Computed values

Task: estimate the DFT-r2SCAN result for the (131) surface plane of Zr3Sb (zirconium antimonide) in Cmcm.
Answer: surface energy σ 1.34 J/m^2